DFT results

| compound | symmetry | functional | bulk modulus [GPa] |
|---|---|---|---|
| Ag2MgGeS4 | Pmn21, #31 | DFT (r2SCAN) | 58 |
| ScZrBi | I4/mmm | DFT (r2SCAN) | 80 |
| Sc4CoCu2Al | R-3m, #166 | DFT (r2SCAN) | 89 |
| Ca5Sb2As2 | Cmce, #64 | r²SCAN+rVV10 | 48 |
| TiNbGa2 | P4/mmm | DFT (r2SCAN) | 144 |
| AgZnIn2 | Amm2, #38 | DFT (r2SCAN) | 59 |
| Sr2PdAl3 | R-3m, #166 | DFT (r2SCAN) | 61 |
| Y3IrIn3Si2 | P-62m, #189 | DFT (r2SCAN) | 96 |
| Ba3Pt4As4 | Immm, #71 | DFT (r2SCAN) | 82 |
| IrCu2Al4 | Cmmm | DFT (r2SCAN) | 150 |
| Ba2MgAg6Ga | R-3m, #166 | DFT (r2SCAN) | 47 |
| Sr2BiNiO6 | P21/c | r²SCAN+U | 123 |
| LiInSi2O6 | C2/c | DFT (r2SCAN) | 113 |
| boralsilite (Al16Si2B6O37) | - | DFT (r2SCAN) | 169 |
| Ga2MoO4(SeO3)2 | Pnma | DFT (r2SCAN) | 45 |
| Hf2RuPd | P4/mmm, #123 | DFT (r2SCAN) | 183 |
| RhPdGaAl | P4mm, #99 | DFT (r2SCAN) | 185 |
| Sc2Rh4InGa | P4/mmm, #123 | DFT (r2SCAN) | 173 |
| CaAg2GeF8 | P2/m | DFT (r2SCAN) | 32 |
| K2TiTeS2 | Cmcm, #63 | r²SCAN+rVV10 | 27 |
| PrAuSn | P63/mmc, #194 | DFT (r2SCAN) | 78 |
| CrVF6 | R-3, #148 | r²SCAN+U | 39 |
| MgB12C2 | C2/c, #15 | DFT (r2SCAN) | 236 |
| Ba2Ca3InAl5 | P-6m2 | DFT (r2SCAN) | 37 |
| Y3GaC | Imma | DFT (r2SCAN) | 82 |
| ZrCoSi | Pnma, #62 | DFT (r2SCAN) | 165 |
| SrCaCrNbO6 | Pc, #7 | r²SCAN+U | 179 |
| Sr2Al3 | Fdd2, #43 | DFT (r2SCAN) | 39 |
| Sc2Ti2C3 | C2/m | DFT (r2SCAN) | 151 |
| Ca8In2Bi | C2/m, #12 | DFT (r2SCAN) | 25 |
| ScHfCu4 | P4/mmm, #123 | DFT (r2SCAN) | 129 |
| BaC6 | P63/mmc, #194 | DFT (r2SCAN) | 147 |